* hydroxylated monoclinic ZrO2(-111), with 4.5 bridging OH per nm², carrying the product of O-H* + Ru(cymene)(chd) → O-Ru(cymene)(chd·H)*, reaction Ru(cymene)(chd·H)* + H2 → RuH(cymene)(chd·H)* + H* (with that H on an atom that held the fragment), 1.33 nm² cell, gas at 10 Pa: transition-state theory on optB88-vdW//r²SCAN+rVV10 (remark: not checked against measurements; a lower path may exist; with estimated vibrations) Arrhenius activation energy of the reaction from the adsorbed state (250 °C) 0.77 eV, log10 of the rate constant of the reaction from the adsorbed state in s⁻¹ (250 °C) 5.2, log10 of the reverse rate constant in s⁻¹ (250 °C) 7.7, log10 of the forward rate per site in s⁻¹, ignoring the reverse reaction (250 °C) -3.6